Simulation summary

IO₆PbPd (No. 5) / DFT-HSE06 / calculated least direct gap 2.17 eV